First-principles data

Compound & System & Theory & Remark & Result \\
\hline
interstitial Li near the interface of amorphous HfO2 on amorphous In3GaZn2O8 & 0.3 Å into the amorphous In3GaZn2O8 from interface 2, bonded to 4 O + 1 Zn at charge +1, Fermi level at the VBM of amorphous In3GaZn2O8, against bcc Li & HSE06 & one site in one model; a hybrid's energy for a metal is a doubtful reference; not checked against measurements & defect formation energy in charge state +1 -4.26 eV \\
bare (100)-oriented HfN surface & recoil ejection of Hf from the surface, kick along the outward normal to the Hf atom, which has 5 Hf-N bonds to the surface and lies 0.14 Å below the highest atom, 0.82 nm² cell at 0 K & r²SCAN & not checked against measurements & energy to remove a neutral Hf atom to infinity without relaxation 9.47 eV \\
silicon-I & N$_\text{Si}$-S$_\text{Si}$ associate, in its lowest form at each charge & HSE06 & - & lowest of the three principal elastic dipole components, charge +1, Fermi level pinned to the VBM (positive = lattice dilation) -21.4 eV; elastic dipole tensor, middle principal component, q = +1, E$_{F}$ at VBM, positive if the defect expands the lattice -21.4 eV; largest principal elastic dipole component, q = +1, Fermi level referenced to and set at the VBM (positive sign for lattice dilation) 4.4 eV \\
gaseous HfF2(OH)2 & name: difluorodihydroxohafnium & G0W0@ωB97X-D3(BJ)//ωB97X-D3(BJ) & not checked against measurements & binding energy of occupied level 7, counted from the highest, with levels of like energy grouped 15.4 eV; binding energy of occupied level 8, counted from the highest, with levels of like energy grouped 17.5 eV; binding energy of occupied level 9, counted from the highest, with levels of like energy grouped 17.9 eV; binding energy of occupied level 10, counted from the highest, with levels of like energy grouped 30.9 eV; binding energy of occupied level 11, counted from the highest, with levels of like energy grouped 35.4 eV \\
amorphous oxide with a metal composition of In:Ga:Zn = 5:1:6 & Zn atom (bonded to 4 O; to 5 O without the defect; 3.72 Å from the defect) at an O vacancy holding two H (charge 0; as two H on metals; the missing O was bonded to 4 Zn; nearest metals Zn at 1.9 Å, Zn at 1.9 Å, Zn at 1.9 Å, Zn at 2.2 Å and Ga at 3.5 Å) & r²SCAN & such values missed their lab check; a learned potential made the glass & C_Q (e²qQ/h) of ⁶⁷Zn -14.7 MHz; electric field gradient asymmetry parameter 0.81 \\
Ge(111) capped by a monolayer of H, one on each topmost Ge & etch step (*Ge)3Ge(CH3) + HF(g) → (*Ge)2GeF(CH3) + *GeH (HF breaking the Ge-Ge back bond), 1.25 nm² cell & transition-state theory on RPBE//r2SCAN+rVV10 & r2SCAN+rVV10 missed its lab check on barriers & lg(r/s⁻¹) per free surface site at 25 °C, starting from the gas at a pressure of 1 Torr -33.7; lg(r/s⁻¹) per free surface site at 250 °C, starting from the gas at a pressure of 1 Torr -18.1; lg(r/s⁻¹) per free surface site at 600 °C, starting from the gas at a pressure of 1 Torr -9.7 \\
otherwise clean GaAs(001) with the β2(2×4) reconstruction & reaction PH3(g) + CH3* → PH2* + CH4(g) (exchange with a surface group; the molecule's H atom bonds to the surface group's C atom, and the rest of the molecule stays on the surface) at a surface Ga atom at the trench's edge, a neighbouring As bears H, 2.55 nm² cell & RPBE//r2SCAN+rVV10 & not checked against measurements & pre-reaction adsorption energy, negative when bound -0.11 eV; net reaction energy including product desorption, from separated reactants to separated products -0.16 eV; E(separated products, best site found) − E(separated reactants) -0.67 eV; E$_{rxn}$ with the gaseous product still adsorbed, relative to the separated reactants -0.01 eV; desorption energy of the gaseous product -0.16 eV \\
SiHI3 adsorbed on Si/Ti-terminated C54-TiSi2(131) (axes a < b < c) & - & optB88-vdW//rev-vdW-DF2 & the same calculation in rev-vdW-DF2 missed its lab check; some starts fell apart, so it may be short-lived & ΔE$_{ads}$ (negative for stable adsorption) -2.98 eV \\
the gas-phase dissociation Mo(NtBu)2(NMe2)⁺ → Mo(NtBu)2 + NMe2⁺ (rearranged) & - & ωB97M-V//ωB97X-D3(BJ) & not checked against measurements; a ground state's spin is unsure & dissociation energy (T = 0 K) 2.91 eV \\
gas-phase dissociative ionization e⁻ + W(CO)5(NMe3) → W(CO)4(NMe3)⁺ (rearranged) + CO + 2 e⁻ & - & B2GP-PLYP-D3(BJ)//ωB97X-D3(BJ) & not checked against measurements & thermochemical threshold E$_{th}$(0 K) 9.04 eV \\
Si-H cleavage reaction between the F⁻ anion and silicon in aqueous media (cluster model: Si(SiH$_{3}$)$_{3}$-H) & 2 further explicit waters, etchant at 1 mol/L, associative path & ωB97M-V/SMD//B3LYP-D4 & this method missed its lab check & electronic energy of the reactant complex relative to the isolated reactants -30.2 kJ mol⁻¹; relative electronic energy of TS1 (Si–F bond forming, separated reactants = 0) -5.9 kJ mol⁻¹; electronic energy of the adduct intermediate relative to the separated reactants -14.3 kJ mol⁻¹; ΔE$_{el}$(TS2, Si–H cleavage + H transfer) vs. separated reactants 63.6 kJ mol⁻¹; electronic energy of the post-reaction complex with respect to the separated reactants -46.4 kJ mol⁻¹ \\
Zn2SnO4 (P4122) with Mo on 12.5% of the Zn sites (3.1×10²¹ cm⁻³) & periodic array of neutral dopants, site beside 6 O, at the undoped r2SCAN lattice, no spin-orbit coupling & HSE06 on r2SCAN geometries & this method missed its lab check & free-carrier optical mass for light polarised along c (rigid-band host, equal electron concentration) 0.556 m_0; optical effective mass normal to c of the undoped host at the same electron density in the rigid-band approximation 0.573 m_0 \\
single Si adatom on the Ir(100) surface & - & transition-state theory on PBEsol with r2SCAN+rVV10's prefactor & the same calculation in r2SCAN+rVV10 missed its lab check on barriers & single-path hopping rate in the most favourable direction at 25 °C 5e-10 s⁻¹; single-path hopping rate in the most favourable direction at 100 °C 1.5e-05 s⁻¹; single-path hopping rate in the most favourable direction at 250 °C 1.8 s⁻¹; single-path hopping rate in the most favourable direction at 400 °C 1200 s⁻¹ \\
β-Si$_{3}$N$_{4}$(0001) with 6.0 OH/nm² and 6.0 NH/nm² & band of the O-H stretch of hydrogen-bonded OH bonded to Si (2 modes per cell) at the reacting site before the step O-H* + SiMe3(NMe2) → O-SiMe3* + HNMe2, 1.5 nm² cell & GGA-PBEsol & - & average length of the bonds undergoing the stretching vibration 0.995 Å \\
beryllium-doped 4H-SiC (P6_3mc) containing 1.3×10²¹ cm⁻³ of substitutional Be_Si (2.78% of that sublattice) & periodic array of neutral dopants, site beside 4 C (hexagonal), at the undoped r2SCAN lattice, a competing form, moved to the site beside 4 C (quasi-cubic), site symmetry 3m & r²SCAN & not checked against measurements & E$_{rel}$ vs. the preferred configuration of 3m site symmetry 0.05 eV; average Be nearest-neighbor distance 1.913 Å; minimum nearest-neighbor bond length d$_{min}$ of Be 1.812 Å; maximum nearest-neighbour distance of Be 1.947 Å; off-site displacement of the beryllium atom 0.08 Å \\
H loss from SiH$_{3}$Cl* to give SiH$_{2}$Cl* and H* on the Si-terminated (10$\bar{1}$2) facet of TaSi$_{2}$ already carrying 6.5 I adatoms per nm² & 1.53 nm² cell & RPBE//rev-vdW-DF2 & the barrier may be far too high, as the path may not begin at the reactant's lowest pose; the surface itself rearranges; the layer rearranges into a higher form than its reference, and a lower one may exist; the search may have missed a lower arrangement of the layer; getting through the layer probably has a higher barrier; it binds differently on the clean surface & ΔE$_{a}$,app (covered − clean), with gas-phase reference states 2.10 eV \\